First-principles data

Q: What does WC give for CaSn₂ (space group R3̄m)?
A: The mean density of states in a window of roughly ±0.2 eV centred on E_F is 0.215 states/eV per atom and the mean carrier speed at the Fermi energy is 4.747 10⁵ m/s.

Q: What does DFT-LDA give for In5PSb4 (space group Cmmm)?
A: The mean density of states in a window of roughly ±0.2 eV centred on E_F is 0.506 states/eV per atom.

Task: estimate the r²SCAN result for LaRu₂Si (space group Cmcm) (at a pressure of 8 GPa).
Answer: mean density of states in a window of roughly ±0.2 eV centred on E_F 0.547 states/eV per atom

Q: What does GGA-PBEsol give for Zr₂RuPt₃Si₄ (space group P4̄m2) (at a pressure of 20 GPa)?
A: The mean density of states in a window of roughly ±0.2 eV centred on E_F is 0.323 states/eV per atom.

Q: What does GGA-PBEsol give for rhombohedral LaNiO₃?
A: The mean density of states in a window of roughly ±0.2 eV centred on E_F is 0.392 states/eV per atom.

Q: What does GGA-PBEsol give for orthorhombic Ti₃Sn (shear strain of +1.12% between the [100] and [010] directions)?
A: The mean density of states in a window of roughly ±0.2 eV centred on E_F is 0.963 states/eV per atom, the E_strain is 0.261 meV atom⁻¹ and the shear component of the stress tensor is 0.423 GPa.

Q: What does r²SCAN give for FeRhPdMn (space group I-4m2) (remark: doubtful: it relaxed to a cell whose proportions differ from the given one's by over 8%)?
A: The mean density of states in a window of roughly ±0.2 eV centred on E_F is 0.419 states/eV per atom, the mean carrier speed at the Fermi energy is 4.747 10⁵ m/s, the spin polarisation near the Fermi level is 23.87 % and the highest spin magnetic moment among all atomic sites is 4.031 μ_B.

Q: What does r²SCAN give for Ca₂N₂Br (space group C2/c)?
A: The mean density of states in a window of roughly ±0.2 eV centred on E_F is 0.345 states/eV per atom.

Task: estimate the MS-B86bl result for Mg3Y4Ag (space group P4/mmm) (-1.5% biaxial strain in the (110) plane).
Answer: mean density of states in a window of roughly ±0.2 eV centred on E_F 0.981 states/eV per atom

Task: estimate the HSE result for Ge₃Si₄C₃ (space group Cm) (at a pressure of 16 GPa) (remark: doubtful: the k-mesh, or the interpolation on it, may be too coarse).
Answer: mean density of states in a window of roughly ±0.2 eV centred on E_F 0.091 states/eV per atom

Q: What does GGA-PBEsol give for ZrWNbC3 (space group P3m1)?
A: The mean density of states in a window of roughly ±0.2 eV centred on E_F is 0.349 states/eV per atom.

Q: What does LAK give for WFeCo₄Al₂ (space group R3̄m)?
A: The mean density of states in a window of roughly ±0.2 eV centred on E_F is 0.294 states/eV per atom, the spin polarisation near the Fermi level is 99.90 % and the highest spin magnetic moment among all atomic sites is 3.107 μ_B.

Q: What does MGGAC give for Mn₂CoSi (space group I4/mmm) (remark: doubtful)?
A: The mean density of states in a window of roughly ±0.2 eV centred on E_F is 0.359 states/eV per atom, the spin polarisation near the Fermi level is 100 % and the highest spin magnetic moment among all atomic sites is 3.346 μ_B.

Q: What does OFR2 give for Fe₃Si₂ (space group R3̄m) (under biaxial strain of -2.25% in the (0001) plane, other dimensions fixed)?
A: The mean density of states in a window of roughly ±0.2 eV centred on E_F is 0.552 states/eV per atom, the spin polarisation near the Fermi level is -62.74 %, the highest spin magnetic moment among all atomic sites is 1.666 μ_B, the E_strain is 23.57 meV atom⁻¹ and the avg. in-plane stress (+ = tension) is -13.93 GPa.

Q: What does LDA (VWN) give for Sr₂AgPd₃Al₄ (space group P4̄m2)?
A: The mean density of states in a window of roughly ±0.2 eV centred on E_F is 0.576 states/eV per atom.

Task: estimate the r²SCAN result for Ti₄CoCu₃ (space group I4mm) ((001)-plane biaxial strain: -0.8%).
Answer: mean density of states in a window of roughly ±0.2 eV centred on E_F 0.759 states/eV per atom, E_strain 0.771 meV atom⁻¹ and avg. in-plane stress (+ = tension) -1.200 GPa